Computed values

[PBEsol] antipolar orthorhombic (Pbca) Hf0.25Zr0.75O2 with Y on 12.5% of the cation sites and compensating vacancies on 3.12% of the O sites, stress-free, one quasi-random Zr21Hf7Y4O62 cell (remark: not checked against measurements; a more distorted form of the stress-free polar phase is lower): E − E_Pca2_1 = -17.7 meV per formula unit
[PBEsol] (Ge, Ti) co-doped monoclinic Hf₀.₅Zr₀.₅O₂ (P21/c) with 6.25% Ge and 6.25% Ti on the cation sites, stress-free, one quasi-random Hf14Zr14Ge2Ti2O64 cell (remark: not checked against measurements): E − E_Pca2_1 = -47.3 meV per formula unit
[HSE06 on r2SCAN+rVV10 geometries] t-ZrO₂ (space group P42/nmc) with 6.25% Sc on cation sites, 1.56% compensating V_O and 3.12% uncompensated V_O, each per O site, stress-free, one quasi-random Zr30Sc2O61 cell (remark: the same calculation in r2SCAN+rVV10 missed its lab check): E − E_Pca2_1 = 6.6 meV per formula unit
[HSE06 on r2SCAN+rVV10 geometries] nonpolar orthorhombic HfO₂ (space group Pbcn) with Ca substituting 3.12% of the cations, 1.56% of the O sites vacant for charge compensation and a further 3.12% of the O sites vacant without compensation, stress-free, one quasi-random Hf31CaO61 cell (remark: not checked against measurements): E − E_Pca2_1 = 43.2 meV per formula unit